Calculated properties

formula	symmetry	case	theory	density of states within about 0.4 eV of the Fermi level [states/eV per atom]
Pt3Ni3Ti4	Amm2, No. 38	1/1 SL	r²SCAN-L	0.717